Simulation summary

formula & case & functional & remark & energy change on segregation from an interstitial site in bulk HfO$_{2}$ (negative if energetically favourable) [eV] \\
\hline
interstitial H at the (011) twin boundary in monoclinic HfO2 & most stable interstitial site, charge +1, one solute atom per 1.13 nm² & DFT-r2SCAN & not checked against measurements; no finite-size charge correction; the two grains differ in potential & -0.36 \\